Compound	Space group	System	Theory	Remark	Result
Be₂SnPbBi₄	I-4	-	DFT-PBEsol	-	theoretical band gap 0.0 eV
ZrMn2	Fd-3m	-	DFT (LDA)	-	density of states N(E) averaged over approximately E_F ± 0.2 eV 1.304 states/eV per atom; spin polarization near the Fermi level 34.04 %; maximum local spin moment 0.679 μ_B
FeCo₅Li₂	I4/mmm	-2.4% strain applied along the [100] axis	DFT (LDA)	-	density of states N(E) averaged over approximately E_F ± 0.2 eV 1.115 states/eV per atom; spin polarization near the Fermi level -54.78 %; maximum local spin moment 2.354 μ_B
C₁₆H₃₀Si₂	P-1	under an applied pressure of 2 GPa	non-SCC DFTB+LJ (tight binding)	doubtful	harmonic mean of the directional hole effective masses 6.555 m0
MgTaCo₂	Fm-3m	lattice fixed to that of MgTaRu₂	DFT-r2SCAN	-	net magnetic moment μ 0.3 μB/atom
TaNi	Pmma	-	DFT-r2SCAN	-	mean atomic volume 14 Å3/atom
Pd₅SnTe₂	I4/mmm	-2% biaxial strain parallel to (001)	r2SCAN+D3(BJ)	-	mean atomic volume 19 Å3/atom
Cu₂NbVO₆	R3	ε = -4.5% along [0001], all other strain components zero	EV93	-	theoretical E_g (direct) 0.767 eV
C₁₀H₁₀AuN₂Se₈	P-1	-	GW (G0W0@r2SCAN)	-	theoretical E_g (direct) 0.638 eV
MoTlCl₆	Fm-3m	-	r2SCAN-L	doubtful: it includes the strain energy of another functional's geometry	formation enthalpy -1.0 eV per atom
CuSnF₆	I4/m	-	optB88-vdW	-	net magnetic moment μ 0.1 μB/atom
LuAP	R3m	lattice fixed to that of BiAlO₃	rSCAN	-	theoretical band gap 4.3 eV
antiperovskite Sr₃GeO	Pnma	under an applied pressure of 4 GPa	DFT-HSE06	doubtful: the k-mesh, or the interpolation on it, may be too coarse	absorption edge at α = 10 μm⁻¹ 1.081 eV; reflectance at 589 nm 33.82 %; n(589 nm) 3.458; k at 589 nm 1.012
TaNb₆Au	Amm2	-	PET-MAD-S 1.6 (machine-learned potential)	-	mean atomic volume 18 Å3/atom
CoNi2Ga	P4/mmm	-1% biaxial strain in the (001) plane	AM05	-	mean atomic volume 11 Å3/atom
BaIrPtO6	P312	+1% biaxial strain in the (0001) plane	M06-SX	-	maximum local spin moment 1.606 μ_B
DyRu₂BP	Cmcm	-	DFT-PBEsol	-	net magnetic moment μ 1.0 μB/atom
CoAg₄Cu₃	P3m1	-	SCAN+rVV10	doubtful: it includes the strain energy of another functional's geometry	formation enthalpy 0.2 eV per atom
Cd₄SSe₂Te	Amm2	under an applied pressure of 2 GPa	LC-ωPBE	-	theoretical E_g (direct) 5.694 eV
Ni2PtAl3	P3m1	-	mBEEF	-	density of states N(E) averaged over approximately E_F ± 0.2 eV 0.460 states/eV per atom
CrHf₂Pd	Fm-3m	-	DFT (LDA)	-	mean atomic volume 16 Å3/atom
La₂Pd₆In	P-3m1	-	PBEsol+DMFT	-	long-time d-shell moment in the paramagnet (maximum over sites) 0.000 μ_B; largest instantaneous d-shell magnetic moment 0.692 μ_B; mass enhancement m*/m 1.012
LiBiO2	P21/m	-	rev-vdW-DF2	-	m_e* 0.70 m0
La₄CoBi₂	I4/mmm	-	DFT-HSE06	-	mean atomic volume 32 Å3/atom
Lu₂SnO	P4/nmm	+1.5% strain applied along the [110] axis	DFT-PBEsol	-	density of states N(E) averaged over approximately E_F ± 0.2 eV 0.167 states/eV per atom; energy relative to the unstrained structure 2.633 meV/atom; uniaxial stress σ (positive in tension) 2.899 GPa
Ag₅Au₃	P2/m	-	EAM (force field)	-	bulk modulus B 116 GPa
InAlPAs	Pmm2	at 1.5 GPa	DFT-PBEsol	-	frequency of the lowest Γ-point optical mode (negative values denote imaginary frequencies) 72.70 cm⁻¹
1T-titanium(IV) sulfide	-	-	rev-vdW-DF2	-	single-crystal elastic constant C13 11.95 GPa; single-crystal elastic constant C33 44.91 GPa; single-crystal elastic constant C44 17.12 GPa; ν_H 0.199
Pb₂ScBiO₆	Fm-3m	-	WC	-	m_e* 0.39 m0
PdCu₈	I4/mmm	-1.2% strain applied along the [001] axis	PET-OMAD-S (machine-learned potential)	-	energy relative to the unstrained structure 0.395 meV/atom; uniaxial stress σ (positive in tension) -0.874 GPa
Ba₂Cu₂BiSbF₂	P4mm	-	DFT-r2SCAN	-	density of states N(E) averaged over approximately E_F ± 0.2 eV 0.347 states/eV per atom
Cu2ZnGeTe3Se	Cm	P1 order with 50% unlike pairs	DFT-HSE06	doubtful: it includes the strain energy of another functional's geometry	ΔE relative to the Cm ordered structure (50% unlike pairs) -0.081 meV/atom